Simulation summary

Compound  Symmetry  Case  Method  Result
zinc-blende GaSb  -  -1% (001) biaxial strain  PET-MAD-S 1.6+D3(BJ) (machine-learned potential)  lowest q = 0 optical phonon frequency ν_opt (minus sign if imaginary) 228.9 cm⁻¹
C₆Si₅Sn  No. 8  -  PBE  hole effective mass mh* harmonically averaged over directions 0.541 m_e